First-principles data

## Σ9(221) GB in Mo
LDA (CP2K, unrelaxed, basis: double-ζ polarised, mesh ang: 28, transmission mesh ang: 130) results
resistance-area product: 0.8859 fΩ m²

## S in a void of the film (site 3, with 3 Ti, 1 Ge and 3 Si as neighbours) at a contact of amorphous Ti0.50(Si,Ge)0.50 on Si0.5Ge0.5, sample 10
r2SCAN (VASP, relaxed) results
segregation energy relative to the bulk: -2.24 eV
change in electron Schottky barrier height: 0.0126 eV
extra volume due to the impurity atom: 6.14 Å^3

## Σ27(115) grain boundary in Rh with Si atoms at interstitial sites 1 and 2
PET-MAD (a learned potential) results
ΔE_seg per defect: -0.909 eV
volume expansion per unit boundary area: 1.34 Å

## Σ5(310) grain boundary in Mo with C at interstitial site 3, substitutional C at the expanded site and substitutional O at the compressed site
PET-MAD (a learned potential) results
ΔE_seg per defect: -0.954 eV
volume expansion per unit boundary area: 1.67 Å

## a-SiO2 model C with Sb migrating around site 60 along O-Si(IV)-O (Si-O-Si = 131° and 129°)
PET-MAD (a learned potential) results
total-energy change for the migration step: 0.0342 eV
migration barrier: 1.54 eV

## oxygen adsorbed on a single atomic layer of cadmium on iridium (111) subjected to +9% strain
r2SCAN (VASP) results
Ead of O at 1/4 ML coverage: -1.09 eV
differential O adsorption energy from 1/4 to 1/2 ML: -0.6 eV
E_ads(O) from 1/2 to 1 ML: 1.10 eV
change in work function at a coverage of 1/4 monolayer: 0.99 eV
wavenumber of the perpendicular mode of adsorbed O at 1/4 ML: 416 cm^-1

## B dopant occupying Si site 2 in the film of an a-Ti0.33(Si,Ge)0.67-on-Si0.5Ge0.5 contact (coordination 2 Ti + 1 Ge + 2 Si, sample 2)
r²SCAN results
extra volume due to the impurity atom: -8.53 Å^3
residual energy E_res after removing the dopant: -0.00084 eV
magnitude of the residual volume change after removing the dopant: 0.099 Å^3

## isolated H2(HO)Si–OH molecule
ωB97M-V (PySCF) results
D(Si–O): 5.632 eV
reaction energy with an F atom: -1.175 eV

## Pt hopping along Si⁰-Si¹⁺-S(for O) at a Si(111)/SiO2 interface, model E (entry 21: Si-Si 2.38 Å, Si-O-Si 127°) at -1.5% strain
PET-MAD (a learned potential) results
formation energy with the atom's chemical potential taken in crystalline Si: -0.185 eV
migration barrier: 3.28 eV

## O on Ni(111) under -4.5% strain
the mean of r2SCAN and BEEF-vdW results
Ead of O at 1/4 ML coverage: -2.14 eV
differential O adsorption energy from 1/4 to 1/2 ML: -0.812 eV
E_ads(O) from 1/2 to 1 ML: 0.939 eV
change in work function at a coverage of 1/4 monolayer: 0.98 eV
surface–subsurface layer swap energy with adsorbed O: 0.00 eV per atom

## surface oxygen on a monolayer Ru film on Pt(111) after 1000 × 10⁻⁶ Torr·s of O2 at 350 K
kinetic Monte Carlo on PET-MAD (a learned potential) results
O adatom coverage: 0.89 ML

## oxygen on a monolayer of Rh on Pd on Ir(111) at +6% strain
PET-MAD (a learned potential) results
Ead of O at 1/4 ML coverage: -3.73 eV
differential O adsorption energy from 1/4 to 1/2 ML: -3.03 eV
E_ads(O) from 1/2 to 1 ML: -2.26 eV
wavenumber of the perpendicular mode of adsorbed O at 1/4 ML: 412 cm^-1

## Ga for Si in plane 3 (site 1, with 4 Si as neighbours) at a contact of amorphous Ti0.50Si0.50 on Si, wide sample 6
PET-MAD (a learned potential, unrelaxed) results
segregation energy relative to the bulk: 0.0584 eV

## a Σ9(221) grain boundary in Rh with Cl in hole 1 and S in hole 2
PET-MAD (a learned potential) results
ΔE_seg per defect: -1.77 eV
volume expansion per unit boundary area: 1.64 Å

## As hop at Si(111)/SiO2 (interface model A, ε = -5.0%, path Ge→O→Si⁴⁺, Ge in place of Si²⁺, across #32, θ(Si-O-Si) = 148°)
PET-MAD (a learned potential) results
formation energy with the atom's chemical potential taken in crystalline Si: 2.99 eV
total-energy change for the migration step: 0.787 eV

## Si diffusion step along Si⁰–Si³⁺–O in SiO2/Si(110) interface model A (entry 8, d(Si–Si) = 2.34 Å, ∠Si–O–Si = 134°)
HSE06 (CP2K, on a learned potential's structure) results
total-energy change for the migration step: -0.742 eV
migration barrier: 1.43 eV

## O hopping along Si⁴⁺-O-Si⁴⁺ in amorphous SiO2, model D (across 40: Si-O-Si 142°)
PET-MAD (a learned potential) results
total-energy change for the migration step: 0.000 eV
migration barrier: 1.60 eV

## O/Ag/Au/Ag(111) at +2% strain
PET-MAD (a learned potential) results
Ead of O at 1/4 ML coverage: -1.51 eV
differential O adsorption energy from 1/4 to 1/2 ML: -0.345 eV
E_ads(O) from 1/2 to 1 ML: 0.949 eV
wavenumber of the perpendicular mode of adsorbed O at 1/4 ML: 351 cm^-1

## O adsorbed on monolayer Re on W(110)
PET-MAD (a learned potential) results
Ead of O at 1/4 ML coverage: -4.11 eV
differential O adsorption energy from 1/4 to 1/2 ML: -4.10 eV
E_ads(O) from 1/2 to 1 ML: -3.56 eV
wavenumber of the perpendicular mode of adsorbed O at 1/4 ML: 485 cm^-1

## Σ13(134) Mo grain boundary with O at interstitial site 2
PET-MAD (a learned potential) results
ΔE_seg per defect: -2.53 eV
boundary energy γ: 0.14 J/m2
volume expansion per unit boundary area: 0.356 Å

## O adsorbed on monolayer Al on Ru(0001)
r2SCAN (VASP, four layers) results
Ead of O at 1/4 ML coverage: -4.71 eV
differential O adsorption energy from 1/4 to 1/2 ML: -4.66 eV
E_ads(O) from 1/2 to 1 ML: -4.80 eV
change in work function at a coverage of 1/4 monolayer: 0.34 eV
wavenumber of the perpendicular mode of adsorbed O at 1/4 ML: 490 cm^-1

## a Σ11(332) grain boundary in Cu with C in hole 1 and S in hole 2 and C for its roomy atom and S for its tight atom
PET-MAD (a learned potential) results
ΔE_seg per defect: -0.678 eV
boundary energy γ: -0.683 J/m2
volume expansion per unit boundary area: 1.91 Å

## N jump along C–O–Si(IV) (substitutional C at one Si(IV) site) in amorphous SiO2 model A (across 1: Si–O–Si = 119°)
PET-MAD (a learned potential) results
formation energy with the atom's chemical potential taken in crystalline Si: 2.18 eV
total-energy change for the migration step: 0.711 eV
migration barrier: 1.08 eV

## a (10-13) grain boundary in Ru, second form, with C in hole 1 and C in hole 2 and C in hole 3
PET-MAD (a learned potential) results
ΔE_seg per defect: -0.423 eV
boundary energy γ: 0.00361 J/m2
volume expansion per unit boundary area: 0.834 Å